Compound	Symmetry	Method	Result
monoclinic Cs3La2AcS6	C2/m, No. 12	r2SCAN+rVV10	electron DOS effective mass 1.3 m_0; conduction-band effective DOS at room temperature 3.8e+19 cm^-3; energy offset of the second conduction band from the first 0.39 eV; effective mass of a hole (m*_h) 1.8 m_0; hole DOS effective mass 6.2 m_0; N_v at room temperature 3.9e+20 cm^-3
Ba2Cu2VF12	P-1	r2SCAN+U	electron DOS effective mass 29 m_0; conduction-band effective DOS at room temperature 3.9e+21 cm^-3; energy of the next same-spin conduction band above the lowest conduction band 0.05 eV; effective mass of a hole (m*_h) 28 m_0; hole DOS effective mass 19 m_0; N_v at room temperature 2e+21 cm^-3